DFT results

Crystal, Space group, Case, Method, Remark, Result
PtK2S2, "Immm, no. 71", "(010) biaxial strain, ε = +2%", r²SCAN, -, E_strain 5.882 meV per atom; direction-averaged in-plane stress σ_ip (positive for tension) 1.914 GPa
rhombohedral perovskite AlBiO3, -, -, r²SCAN, -, calculated band gap 3.38 eV
zinc telluride, "F-43m, no. 216", "ε_[111] = -1.6%, uniaxial", PBEsol, -, "E_strain 1.890 meV per atom; σ (uniaxial, tension positive) -1.296 GPa"
K2RbCsOI2, "I4mm, no. 107", -, rSCAN, -, formation energy per atom -1.56 eV/atom
CuNiRuNb, "Pmmm, no. 47", -, HSE06, without LO-TO splitting, top zone-centre optical mode 259 cm⁻¹
YSrBaAsO6, "F-43m, no. 216", -, MACE-MPA-0 (machine-learned potential), -, modulus of rigidity (Hill average) 66.89 GPa; VRH Young's modulus 172.0 GPa; C11 252.5 GPa; C12 74.24 GPa; C44 55.12 GPa; Poisson's ratio (Hill) 0.286
AlCu2Ti, "Fm-3m, no. 225", "(110) biaxial strain, ε = +2%", PET-OMAD-S (machine-learned potential), -, E_strain 7.787 meV per atom; direction-averaged in-plane stress σ_ip (positive for tension) 4.539 GPa
CH3Cl, "Cmc21, no. 36", -, HSE06+BSE, -, electron–hole binding energy of the lowest direct excitonic state 2.819 eV; first bright exciton energy E_X 5.944 eV; n(589 nm) with excitonic effects 1.686
Au2NaKSe2, "Amm2, no. 38", -, r²SCAN, -, conduction-band effective mass 0.39 m_e
PtRh2, "Immm, no. 71", -, r²SCAN, -, density of states within about 0.2 eV of the Fermi energy 1.557 states/eV per atom; ⟨v_F⟩ 4.102 10⁵ m/s; direction-averaged Drude plasma frequency 8.898 eV; orientation-averaged ρλ product 3.463 10⁻¹⁶ Ω m²
GaIn3N2As2, "Cm, no. 8", "(010) biaxial strain, ε = -0.5%", PBEsol, without LO-TO splitting, top zone-centre optical mode 539 cm⁻¹
Sn2CGe, "P63mc, no. 186", "(10-10) biaxial strain, ε = -3.6%", r²SCAN+SOC, -, mean atomic volume 21.0 Å^3/atom